Computed values

At the DFT-r2SCAN level, Ba₂SrRhSe₆ [Fm3̄m] shows a magnetic moment per atom of 0.19 Bohr magnetons per atom.